Calculated properties

According to vdW-DF-cx, a neutral Sc monovacancy in Sc2Cu2Bi in #127 (relative to the pure elements, supercell of 30 atoms) (remark: doubtful: it includes the strain energy of another functional's geometry) has a formation energy of 3.22 eV.
At the SCAN+rVV10 level, a neutral Al self-interstitial in CaAl2Se4 in #66 (simulation box of 28 atoms) (remark: doubtful) shows a net spin moment of the cell of 0.499 μB and a largest spin moment on one atom of 0.063 μB.
At the PET-OMat-S (machine-learned potential) level, BiAlTe3 in #11 shows a volume of 39.4 Å³ per atom.
According to r2SCAN+D3(BJ), ordered NaInAs0.75P0.25 in #1 (remark: doubtful: it includes the strain energy of another functional's geometry) has an energy of mixing from NaInP and NaInAs in the C2/m structure of 1.007 meV/atom.
According to r2SCAN+SOC, the (110) surface of Ir5InGa4 in P4/mmm (8.5 Å film) has a work function of 4.97 eV.
According to DFT-r2SCAN, lithium niobate-type MgTiO3 has a lattice constant a of 5.069 Å and a lattice constant c of 13.74 Å. In the lab, it shows a = 5.077, c = 13.716 Å (LiNbO3-type, quenched from 21 GPa and 1600 °C, measured at ambient pressure, powder X-ray diffraction).
At the DFT-r2SCAN level, a neutral vanadium-on-Ta antisite defect (site 3 of 5) in Ta5VC3 in #156 (simulation box of 36 atoms) shows a mean outward shift of the defect site's first shell of neighbours of -0.038 Å and a largest shift of a host atom of 0.040 Å.
According to vdW-DF-cx, a Mg2AuAg(110) slab in #225 (13.9 Å thin film) has a work function of 4.18 eV.
At the DFT-HSE06 level, a neutral Ag monovacancy (site 1 of 3) in Ag5Al3 in #12 (silver-rich, 24 atoms/cell) (remark: doubtful: it includes the strain energy of another functional's geometry) shows a formation energy of 0.61 eV.
According to PET-OMat-S (machine-learned potential), CoAlGe in #129 (remark: without LO-TO splitting) has a highest zone-center phonon frequency of 345 cm⁻¹.
At the DFT-r2SCAN level, NiCu5Al6 in Cmmm shows a lattice constant a of 4.200 Å, a lattice constant b of 12.58 Å, a lattice constant c of 5.754 Å, a density of 5.880 g/cm³, a mean distance to the nearest neighbour of 2.525 Å and a shortest distance between two atoms of 2.505 Å.
According to DFT-r2SCAN, a Ti3Mo3Ge2Si(10-10) slab in #189 (18.1 Å thin film) has a density of states within about 0.2 eV of the Fermi level of 0.710 states/eV per atom.
At the HSE12s level, a HfZrBiSb(11-20) slab in #164 (6.2 Å thin film) shows a work function of 4.14 eV.
At the DFT (LDA) level, a Zr atom occupying a Ta lattice site (site 1 of 3) in ordered Ta0.875Nb0.125 in #139 (dopant: Zr, 14.3%) shows a density of states within about 0.4 eV of the Fermi level of 1.431 states/eV per atom.
According to r2SCAN+rVV10, a neutral W monovacancy (next to 6 Se) in W3Se2Te4 in #187 (relative to the pure elements, supercell of 36 atoms) has a formation energy of 4.53 eV.
At the MACE-MPA-0 (machine-learned potential) level, a neutral Y vacancy in YCu3O4 in Pm-3n (32-atom cell, from the pure elements) shows a formation energy of 7.37 eV.
According to DFT-PBEsol, the (101) surface of IrPtSn4 in P4/mmm (11.1 Å film) has a surface energy of 0.75 J/m².
At the DFT-HSE06 level, the (101) surface of MgZr4Cu in P4/mmm (12.1 Å film) shows a density of states within about 0.2 eV of the Fermi level of 0.651 states/eV per atom.
At the DFT-r2SCAN level, Li substituting for Hg (site 3 of 3) in Cd2Hg3Zn2Te7 in P1 (1 in 6) shows a lattice constant a of 4.477 Å, a lattice constant b of 10.25 Å, a lattice constant c of 11.12 Å, a mean distance from the doped site to its 4 nearest neighbours of 2.726 Å and a change in volume per atom of -1.491 %.
At the DFT-PBEsol level, LaPt2Ni3 in #191 shows a longitudinal speed of sound in a polycrystal of 4.623 km/s, a transverse speed of sound in a polycrystal of 2.381 km/s and an elastic Debye temperature of 316.6 K.
At the DFT-PBEsol level, a Pd atom occupying a Cu lattice site (next to 4 Al and 8 Cu) in Cu5Al4 in #139 (substituted fraction x = 1/15) shows a substitution energy of -1.27 eV.
According to SOGGA, Pb substituting for P in FePSe in P21/c (1 in 12) has a calculated gap between filled and empty levels of 0.000 eV.
According to DFT-PBEsol, BaAu4Bi in #216 has a bulk modulus of 96 GPa.
At the DFT-r2SCAN level, a neutral Ag monovacancy in ScAgPtO4 in #74 (simulation box of 28 atoms) shows a calculated widest gap near the Fermi level of 1.372 eV and a calculated gap between filled and empty levels of 0.000 eV.